L12 MnPt3 in No. 221, Sb_{Pt} center, 1 in 24 by r2SCAN meta-GGA → lattice constant a 3.925 Å, mean distance from the doped site to its 12 nearest neighbours 2.807 Å, change in volume per atom 1.362 %
AgZn2AlO4 in No. 121, Pb_{Al} center, 1 in 4 by r2SCAN meta-GGA → lattice constant a 4.820 Å, lattice constant c 8.742 Å, mean distance from the doped site to its 4 nearest neighbours 2.161 Å, change in volume per atom 4.777 %